| formula | space group | functional | remark | maximum zone-center phonon frequency (no LO-TO splitting) [cm^-1] |
|---|---|---|---|---|
| Sr6MnIn(BO3)6 | P-1 | r²SCAN+U | without LO-TO splitting | 1317 |